First-principles data

r²SCAN run on BaCu in Cmcm finished: total magnetic moment per atom = 0.07 μB per atom
r²SCAN run on lanthanum copper telluride LaCuTe2 in P21/c finished: mean atomic volume = 28.3 Å^3/atom